{"formula": "Au on AlGaN2(000-1)", "xc": "r²SCAN", "interface energy [J/m²]": 1.63}
{"formula": "film of HfGe2 on SiGe(001)", "xc": "r²SCAN", "interface energy [J/m²]": 1.03}